| Crystal | Space group | Theory | Remark | Energy relative to the composition-weighted average of SrClBr and CaClBr in their P21/m forms [meV/atom] |
|---|---|---|---|---|
| triclinic SrCaCl$_2$Br$_2$ | P-1, #2 | HSE06 | doubtful: it includes the strain energy of another functional's geometry | 3.696 |